In6Se3S2 [C2/m], neutral Se vacancy (6-fold site), 33-atom cell, from the pure elements / DFT (r2SCAN) / formation energy 2.48 eV
AlGa3In4Sb8 [Cm, no. 8], neutral In antisite on the Ga site (site 3 of 3), 32-atom cell, μ_i = μ_i(pure element) / DFT (r2SCAN) / formation energy -0.08 eV
Y6In2CO [Fm-3m], neutral In-on-Y antisite, 30-atom cell, from the pure elements / SevenNet-0 (machine-learned potential) / formation energy 1.14 eV
GaAg8Ca3 [Cm, no. 8], neutral Ag vacancy (site 2 of 4), 36-atom cell, μ_i = μ_i(pure element) / DFT (LDA) (remark: doubtful: it includes the strain energy of another functional's geometry) / formation energy 1.18 eV
AgAu5 [P4/mmm, no. 123], neutral Au vacancy (site 2 of 3), 24-site supercell, μ_Ag at the Ag-rich limit / r2SCAN+SOC (remark: doubtful: it includes the strain energy of another functional's geometry) / formation energy 0.47 eV
ZnZr2Si [Amm2, no. 38], neutral Zr vacancy (next to 3 Si and 4 Zn), 28-atom cell, μ_i = μ_i(pure element) / DFT (PBEsol) / formation energy 3.82 eV
Zn3Cd4Te7 [Imm2, no. 44], neutral Cu in an interstitial position, 28-atom cell, μ_i = μ_i(pure element) / DFT (PBEsol) (remark: doubtful) / formation energy 1.85 eV
Mn2CaBaO5 [P4/mmm, no. 123], neutral Ca antisite on the Mn site, 36-atom cell, μ_i = μ_i(pure element) / BEEF-vdW (remark: not the ground state; doubtful: it includes the strain energy of another functional's geometry) / formation energy -1.36 eV
CaNi5Al7 [Imm2], neutral Al vacancy (next to 8 Al, 1 Ca and 5 Ni), 26-atom cell, from the pure elements / DFT (PBEsol) / formation energy 2.32 eV
AlIn2Hf9 [P4/mmm, no. 123], neutral In vacancy, 24-atom cell, μ_i = μ_i(pure element) / AM05 (remark: doubtful: it includes the strain energy of another functional's geometry) / formation energy 3.80 eV
Mg3Y3CuGe2 [P-62m], neutral H interstitial, 27-atom cell, from the pure elements / DFT (r2SCAN) / formation energy -0.24 eV
GaCrAg2F8 [Cmmm, no. 65], neutral Ag vacancy, 24-atom cell, μ_i = μ_i(pure element) / DFT (r2SCAN) / formation energy 1.19 eV
SnTiHfS6 [P3m1, no. 156], neutral S vacancy (site 1 of 6), 36-atom cell, μ_i = μ_i(pure element) / PET-OMat-S+D3(BJ) (machine-learned potential) / formation energy 2.18 eV
AlV2ScO6 [R3, no. 146], neutral vanadium vacancy (site 2 of 2), 40-atom cell, μ_i = μ_i(pure element) / DFT (r2SCAN) (remark: doubtful: the run may have ended in a false, metastable or unconverged electronic or spin state) / formation energy 3.17 eV
K2ZnBr4 (dipotassium tetrabromozincate) [P21/m, no. 11], neutral K vacancy (site 2 of 2), 28-atom cell, μ_i = μ_i(pure element) / DFT (r2SCAN) / formation energy 5.10 eV
Bi2Pb2S3Po2 [P-3m1, no. 164], neutral H in an interstitial position, 36-atom cell, μ_i = μ_i(pure element) / DFT (r2SCAN) (remark: doubtful: it includes the strain energy of another functional's geometry) / formation energy 2.05 eV
Mg3Ca4H14 [P-62m, no. 189], neutral H vacancy (12-fold site), 63-atom cell, μ_i = μ_i(pure element) / DFT (LDA) (remark: doubtful: it includes the strain energy of another functional's geometry) / formation energy 1.63 eV
Ir3HfB4 [P-3, no. 147], neutral Hf vacancy, 48-atom cell, μ_i = μ_i(pure element) / PET-OMat-S (machine-learned potential) / formation energy 3.24 eV
Zn2CdRb2S4 [C2/m, no. 12], neutral Cd vacancy, 36-atom cell, μ_i = μ_i(pure element) / vdW-DF (remark: doubtful: it includes the strain energy of another functional's geometry) / formation energy 3.17 eV
In2GeSiO7 [Cm], neutral Ge vacancy, 44-atom cell, from the pure elements / hybrid DFT (HSE06) / formation energy 12.05 eV
LiCoPO4 (lithium cobalt(II) phosphate) [C2/c, no. 15], neutral O vacancy (3-fold site), 42-atom cell, μ_i = μ_i(pure element) / hybrid DFT (HSE06) (remark: doubtful: it includes the strain energy of another functional's geometry) / formation energy 4.72 eV
Al2BAs3 [Imm2, no. 44], neutral As vacancy (next to 1 B), 30-atom cell, μ_i = μ_i(pure element) / hybrid DFT (HSE06) (remark: doubtful: it includes the strain energy of another functional's geometry) / formation energy 3.82 eV
Ru2LaGeN [Cmcm, no. 63], neutral La vacancy, 30-atom cell, μ_i = μ_i(pure element) / PET-OMAD-S (machine-learned potential) / formation energy 3.85 eV
ZnHg3Se2Te2 [Pm, no. 6], neutral Hg vacancy (site 1 of 3), 32-atom cell, μ_i = μ_i(pure element) / DFT (LDA) / formation energy 0.93 eV